Simulation summary

According to r²SCAN+rVV10, LaAsS (Pnma) has a formation energy from the elements of -1.93 eV atom⁻¹.